Computed values

crystal	system	theory	remark	result
bulk solid FeRu2(CO)12	molecular crystal, space group Aea2, 4 formula units per primitive cell	r2SCAN-D4//rev-vdW-DF2	the same calculation in rev-vdW-DF2 missed its lab check on differences between like compounds; melting and decomposition are ignored; this method overstates metal-organics' vapor pressures, on average over tenfold; a very soft mode may overstate the entropy and pressure	log10 of the vapor pressure in Pa (0 °C) -0.4; log10 of the vapor pressure in Pa (25 °C) 1.2; log10 of the vapor pressure in Pa (50 °C) 2.6; log10 of the vapor pressure in Pa (100 °C) 4.8; sublimation temperature at a vapor pressure of 1 Torr 314 K
solid Al2(C6H14NO)2(Me)4 (C6H14NO has SMILES CC(C)N([O-])C(C)C)	molecular crystal, space group P-1, 1 formula unit per primitive cell	r2SCAN+rVV10//rev-vdW-DF2	the same calculation in rev-vdW-DF2 missed its lab check on differences between like compounds; melting and decomposition are ignored; a very soft mode may overstate the entropy and pressure	log10 of the vapor pressure in Pa (25 °C) -5.0; log10 of the vapor pressure in Pa (125 °C) 0.6; log10 of the vapor pressure in Pa (175 °C) 2.5; log10 of the vapor pressure in Pa (225 °C) 4.0; sublimation temperature at a vapor pressure of 1 Torr 437 K
solid Zr(C6H10NO)2(NEt2)2 (C6H10NO has SMILES CN=C(C)C=C(C)[O-])	molecular crystal, space group C2/c, 2 formula units per primitive cell	r2SCAN+rVV10//rev-vdW-DF2	the same calculation in rev-vdW-DF2 missed its lab check on differences between like compounds; melting and decomposition are ignored	log10 of the vapor pressure in Pa (25 °C) -5.1; log10 of the vapor pressure in Pa (100 °C) -0.3; log10 of the vapor pressure in Pa (150 °C) 1.9; log10 of the vapor pressure in Pa (200 °C) 3.7; sublimation temperature at a vapor pressure of 1 Torr 429 K
solid V2(OiPr)8	molecular crystal, space group P-1, 1 formula unit per primitive cell	rev-vdW-DF2	this method missed its lab check on differences between like compounds; melting and decomposition are ignored; this method overstates metal-organics' vapor pressures, on average over tenfold; this functional's sublimation energies depend on the pseudopotentials	log10 of the vapor pressure in Pa (0 °C) -1.4; log10 of the vapor pressure in Pa (25 °C) 0.5; log10 of the vapor pressure in Pa (50 °C) 2.1; log10 of the vapor pressure in Pa (100 °C) 4.6; sublimation temperature at a vapor pressure of 1 Torr 324 K
solid Zn4(OCH2tBu)4(Et)4	molecular crystal, space group P42/n, 2 formula units per primitive cell	r2SCAN-D4//rev-vdW-DF2	the same calculation in rev-vdW-DF2 missed its lab check on differences between like compounds; melting and decomposition are ignored; this method overstates metal-organics' vapor pressures, on average over tenfold; a very soft mode may overstate the entropy and pressure	log10 of the vapor pressure in Pa (175 °C) 0.9
bulk solid Fe(C7H4F6P)2	molecular crystal, space group C2/c, 2 formula units per primitive cell	PBE0-D4//rev-vdW-DF2	the same calculation in rev-vdW-DF2 missed its lab check on differences between like compounds; melting and decomposition are ignored; this method overstates metal-organics' vapor pressures, on average over tenfold	log10 of the vapor pressure in Pa (25 °C) 1.0; log10 of the vapor pressure in Pa (50 °C) 2.2; log10 of the vapor pressure in Pa (100 °C) 4.3; log10 of the vapor pressure in Pa (150 °C) 5.8; sublimation temperature at a vapor pressure of 1 Torr 321 K
solid Pb(C6H12NS2)2 (C6H12NS2 has SMILES CCN(C(=S)[S-])C(C)C)	molecular crystal, space group C2/c, 2 formula units per primitive cell	rev-vdW-DF2	this method missed its lab check on differences between like compounds; melting and decomposition are ignored; this method overstates metal-organics' vapor pressures, on average over tenfold; a very soft mode may overstate the entropy and pressure; this functional's sublimation energies depend on the pseudopotentials	log10 of the vapor pressure in Pa (25 °C) -11.5; log10 of the vapor pressure in Pa (225 °C) 0.5; log10 of the vapor pressure in Pa (275 °C) 2.1; log10 of the vapor pressure in Pa (325 °C) 3.4; sublimation temperature at a vapor pressure of 1 Torr 550 K
solid Cr(C8H12BN)(CO)3 (C8H12BN has SMILES C1=CB2CCCCN2C=C1)	molecular crystal, space group P21/c, 4 formula units per primitive cell	r2SCAN-D4//rev-vdW-DF2	the same calculation in rev-vdW-DF2 missed its lab check on differences between like compounds; melting and decomposition are ignored; this method overstates metal-organics' vapor pressures, on average over tenfold	log10 of the vapor pressure in Pa (25 °C) -2.4; log10 of the vapor pressure in Pa (100 °C) 1.4; log10 of the vapor pressure in Pa (150 °C) 3.1; log10 of the vapor pressure in Pa (200 °C) 4.5; sublimation temperature at a vapor pressure of 1 Torr 393 K
solid Pt(C8H8F6NO2)2 (C8H8F6NO2 has SMILES COCCN=C(C=C([O-])C(F)(F)F)C(F)(F)F)	molecular crystal, space group P-1, 2 formula units per primitive cell, hypothetical packing copied from the Pd analogue, an ordered model of a disordered crystal	rev-vdW-DF2	this method missed its lab check on differences between like compounds; melting and decomposition are ignored; this method overstates metal-organics' vapor pressures, on average over tenfold; this functional's sublimation energies depend on the pseudopotentials	log10 of the vapor pressure in Pa (25 °C) -4.4; log10 of the vapor pressure in Pa (75 °C) -0.9; log10 of the vapor pressure in Pa (125 °C) 1.6; log10 of the vapor pressure in Pa (175 °C) 3.6; sublimation temperature at a vapor pressure of 1 Torr 410 K
bulk solid V(C5H5)2F	molecular crystal, space group P2/c, 4 formula units per primitive cell	rev-vdW-DF2	this method missed its lab check on differences between like compounds; melting and decomposition are ignored; this method overstates metal-organics' vapor pressures, on average over tenfold; this functional's sublimation energies depend on the pseudopotentials	log10 of the vapor pressure in Pa (25 °C) -1.8; log10 of the vapor pressure in Pa (50 °C) -0.4; log10 of the vapor pressure in Pa (100 °C) 1.7; log10 of the vapor pressure in Pa (150 °C) 3.3; sublimation temperature at a vapor pressure of 1 Torr 384 K
solid Al2(C7H17N2O)2(Me)4 (C7H17N2O has SMILES CN(C)CC([O-])CN(C)C)	molecular crystal, space group P-1, 1 formula unit per primitive cell, hypothetical packing copied from the In analogue, an ordered model of a disordered crystal	r2SCAN+rVV10//rev-vdW-DF2	the same calculation in rev-vdW-DF2 missed its lab check on differences between like compounds; melting and decomposition are ignored	log10 of the vapor pressure in Pa (25 °C) -4.9; log10 of the vapor pressure in Pa (75 °C) -1.5; log10 of the vapor pressure in Pa (125 °C) 1.0; log10 of the vapor pressure in Pa (175 °C) 3.0; sublimation temperature at a vapor pressure of 1 Torr 424 K
solid Pd(C11H5F6N2)(acac) (C11H5F6N2 has SMILES FC(F)(F)c1cc(C(F)(F)F)c(-c2ccccn2)[n-]1)	molecular crystal, space group P-1, 2 formula units per primitive cell	PBE0-D4//rev-vdW-DF2	the same calculation in rev-vdW-DF2 missed its lab check on differences between like compounds; melting and decomposition are ignored; this method overstates metal-organics' vapor pressures, on average over tenfold	log10 of the vapor pressure in Pa (25 °C) -6.4; log10 of the vapor pressure in Pa (150 °C) 0.7; log10 of the vapor pressure in Pa (200 °C) 2.5; log10 of the vapor pressure in Pa (250 °C) 3.9; sublimation temperature at a vapor pressure of 1 Torr 462 K
solid Mn(C5H4I)(CO)3 (C5H4I has SMILES Ic1cc[cH-]c1)	molecular crystal, space group P212121, 4 formula units per primitive cell	rev-vdW-DF2	this method missed its lab check on differences between like compounds; melting and decomposition are ignored; this method overstates metal-organics' vapor pressures, on average over tenfold; a very soft mode may overstate the entropy and pressure; this functional's sublimation energies depend on the pseudopotentials	log10 of the vapor pressure in Pa (0 °C) -0.8; log10 of the vapor pressure in Pa (25 °C) 0.6; log10 of the vapor pressure in Pa (50 °C) 1.8; log10 of the vapor pressure in Pa (100 °C) 3.7; sublimation temperature at a vapor pressure of 1 Torr 330 K
solid Fe(C9H10BN6)2 (C9H10BN6 has SMILES c1cnn([BH-](n2cccn2)n2cccn2)c1)	molecular crystal, space group P42/ncm, 4 formula units per primitive cell	rev-vdW-DF2	this method missed its lab check on differences between like compounds; melting and decomposition are ignored; this method overstates metal-organics' vapor pressures, on average over tenfold; this functional's sublimation energies depend on the pseudopotentials	log10 of the vapor pressure in Pa (25 °C) -7.4; log10 of the vapor pressure in Pa (175 °C) 0.5; log10 of the vapor pressure in Pa (225 °C) 2.0; log10 of the vapor pressure in Pa (275 °C) 3.3; sublimation temperature at a vapor pressure of 1 Torr 501 K
bulk solid Mn(C11H12N)(CO)3	molecular crystal, space group P-1, 2 formula units per primitive cell	rev-vdW-DF2	this method missed its lab check on differences between like compounds; melting and decomposition are ignored; this method overstates metal-organics' vapor pressures, on average over tenfold; this functional's sublimation energies depend on the pseudopotentials	log10 of the vapor pressure in Pa (25 °C) -2.8; log10 of the vapor pressure in Pa (75 °C) 0.0; log10 of the vapor pressure in Pa (125 °C) 2.0; log10 of the vapor pressure in Pa (175 °C) 3.6; sublimation temperature at a vapor pressure of 1 Torr 400 K
solid Pt(cod)(Me)Br	molecular crystal, space group P212121, 4 formula units per primitive cell	PBE0-D4//rev-vdW-DF2	the same calculation in rev-vdW-DF2 missed its lab check on differences between like compounds; melting and decomposition are ignored; this method overstates metal-organics' vapor pressures, on average over tenfold	log10 of the vapor pressure in Pa (25 °C) -2.9; log10 of the vapor pressure in Pa (125 °C) 1.6; log10 of the vapor pressure in Pa (175 °C) 3.1; log10 of the vapor pressure in Pa (225 °C) 4.3; sublimation temperature at a vapor pressure of 1 Torr 414 K